DFT results

| Compound | Space group | System | Functional | Remark | Result | observed |
|---|---|---|---|---|---|---|
| tetragonal TaAgGa2 | #123 | - | MACE-MPA-0 (machine-learned potential) | - | C44 61.91 GPa; ν (Hill average) 0.335; polycrystalline longitudinal elastic wave velocity vl 4.338 km/s; vt (polycrystal) 2.160 km/s; Debye temperature from elastic constants 283.4 K | - |
| rock salt InP | #225 | - | PBEsol | - | E_form 0.0 eV per atom | InP (F-43m): formation enthalpy = -22 kcal/mol |
| tetragonal Cs2MgH4 | #139 | -1.2% (100) biaxial strain | HISS | - | calculated E_gap 4.5 eV | - |
| hexagonal TaAuZn4 | #191 | - | SevenNet-0 (machine-learned potential) | - | Hill-averaged shear modulus GH 26.30 GPa; Young's modulus (Voigt–Reuss–Hill average) 74.33 GPa; C11 188.0 GPa; C12 129.9 GPa; C13 103.8 GPa; C33 234.9 GPa | - |
| NaLiAgAs | F-43m | - | PBEsol | without LO-TO splitting | maximum zone-center phonon frequency (no LO-TO splitting) 272 cm⁻¹ | - |
| tetragonal Sn3Ge2C | #119 | +2% [001] uniaxial strain | HSE06 | - | DOS near EF (about ±0.2 eV) 0.062 states/eV per atom; energy relative to the unstrained structure 2.682 meV atom⁻¹; uniaxial tensile stress (negative in compression) 1.760 GPa | - |
| tetragonal MnCo2Pd | #99 | - | vdW-DF-cx | - | total magnetic moment per atom 1.8 μ_B/atom | - |
| pyrochlore Lu2Zr2O7 | Fd-3m | - | HSE06 | - | calculated Eg (direct) 4.079 eV | - |